crystal  case  method  harmonic normal-mode frequency [cm^-1]
otherwise clean Si(001)-(2×1) surface  band of the Ge-H stretch of GeH bonded to three Si (one mode per cell) at the reacting site before the step Cl* + H* → HCl(g) (at neighbouring atoms of two dimers in one row (Ge-Cl and Ge-H)), slab model with a cell area of 2.4 nm²  rev-vdW-DF2  2012